Computed values

HfNbMnFe (F-43m) by r²SCAN -> L* 80, color coordinate a* 1, yellowness (b*) -3, CIELAB chroma 3
Ca5Rh3 (P6_3/mcm) by r²SCAN -> L* 74, color coordinate a* 4, yellowness (b*) 2, CIELAB chroma 4
EuRu2GeAs (I4mm) by r²SCAN -> L* 72, color coordinate a* 0.00, yellowness (b*) 1, CIELAB chroma 1
BaBi2O5 (Cmcm) by r²SCAN -> L* 53, color coordinate a* 15, yellowness (b*) 9, CIELAB chroma 18
CaPdBi2 (P4/nmm) by r²SCAN+rVV10 -> L* 85, color coordinate a* -3, yellowness (b*) 24, CIELAB chroma 24
MgSn3 (Pm-3m) by r²SCAN -> L* 92, color coordinate a* 4, yellowness (b*) 1, CIELAB chroma 4
La2Os2Cl (P6_3/mmc) by r²SCAN+rVV10 -> L* 68, color coordinate a* 0.00, yellowness (b*) 2, CIELAB chroma 2
NbRh2Au (Pmmn) by r²SCAN -> L* 81, color coordinate a* 1, yellowness (b*) -1, CIELAB chroma 1
VRhZn (P4/nmm) by r²SCAN -> L* 82, color coordinate a* 1, yellowness (b*) 1, CIELAB chroma 1
In5Sn6 (C2/m) by r²SCAN -> L* 92, color coordinate a* 0.00, yellowness (b*) 0.00, CIELAB chroma 0.00
ZrGa2 (Imma) by r²SCAN -> L* 78, color coordinate a* 2, yellowness (b*) -1, CIELAB chroma 2
NiSnSe4 (Imma) by r²SCAN -> L* 63, color coordinate a* 6, yellowness (b*) 1, CIELAB chroma 6
SrLaPd4In2 (P-6m2) by r²SCAN -> L* 73, color coordinate a* 8, yellowness (b*) 5, CIELAB chroma 9
Au7Zn2Al (P3m1) by r²SCAN -> L* 93, color coordinate a* -1, yellowness (b*) 12, CIELAB chroma 12
dhcp Co (P63/mmc) by r²SCAN -> L* 85, color coordinate a* 0.00, yellowness (b*) 0.00, CIELAB chroma 0.00
HfZr3Pd12 (P4/mmm) by r²SCAN -> L* 83, color coordinate a* -1, yellowness (b*) -4, CIELAB chroma 5
ThSiS (I4/mmm) by r²SCAN -> L* 68, color coordinate a* 0.00, yellowness (b*) 0.00, CIELAB chroma 0.00
Li2MgPd2In2 (R-3m) by r²SCAN -> L* 86, color coordinate a* -2, yellowness (b*) 29, CIELAB chroma 29
NiRhSi (Pnma) by r²SCAN -> L* 76, color coordinate a* 1, yellowness (b*) 7, CIELAB chroma 7
LaAg2Al4Si (P4/nmm) by r²SCAN -> L* 78, color coordinate a* 1, yellowness (b*) -1, CIELAB chroma 1
NbW5 (Cmmm) by r²SCAN -> L* 79, color coordinate a* 2, yellowness (b*) 3, CIELAB chroma 3
CePd2Zn3 (P6/mmm) by r²SCAN -> L* 80, color coordinate a* 2, yellowness (b*) 14, CIELAB chroma 14
Ta4Ru5Ge (P4/mmm) by r²SCAN -> L* 77, color coordinate a* 0.00, yellowness (b*) -4, CIELAB chroma 4
CaYIr2Al (Imm2) by r²SCAN -> L* 73, color coordinate a* 4, yellowness (b*) 4, CIELAB chroma 6
Pd3Au (I4/mmm) by r²SCAN -> L* 85, color coordinate a* 0.00, yellowness (b*) 5, CIELAB chroma 5
YMg8Ni4 (I4/mmm) by r²SCAN -> L* 80, color coordinate a* -1, yellowness (b*) -6, CIELAB chroma 6
Ca4Pt (Pm-3m) by r²SCAN -> L* 84, color coordinate a* 0.00, yellowness (b*) 16, CIELAB chroma 16
La2RhIrGe2 (Pmc21) by r²SCAN -> L* 73, color coordinate a* 0.00, yellowness (b*) 0.00, CIELAB chroma 0.00
Ba2PdAu3 (Pmm2) by r²SCAN -> L* 69, color coordinate a* 1, yellowness (b*) 2, CIELAB chroma 3
CaLaAgAl (F-43m) by r²SCAN -> L* 81, color coordinate a* -7, yellowness (b*) 1, CIELAB chroma 7
Y2Pt3CuSi4 (P-4m2) by r²SCAN -> L* 71, color coordinate a* 9, yellowness (b*) 4, CIELAB chroma 10
Sc2MoInC (P4/mmm) by r²SCAN -> L* 75, color coordinate a* 4, yellowness (b*) 3, CIELAB chroma 5